{"formula": "diamond cubic Si", "case": "Feᵢ defect, charge +1, spin 3/2, about C3v symmetry, nucleus: Si with 4 Si at 2.33 to 2.35 Å, 4.8 Å from the atom with the most spin", "xc": "HSE06", "spin-up minus spin-down electron count in the atom's Voronoi cell [electrons]": 0.018, "s-orbital spin population in the atom's PAW sphere [electrons]": 0.002, "integrated p spin density inside the atomic PAW sphere [electrons]": 0.010}